DFT results

* amorphous InGaZnO4 with a low mass density of 4.75 g cm⁻³, O atom (bonded to 1 In, 1 Ga and 2 Zn at 1.90 to 2.22 Å), quenched structure 3, no defects: r2SCAN with semicore states (remark: such values missed their lab check; a learned potential made the glass) NQCC C_Q for ¹⁷O 1.99 MHz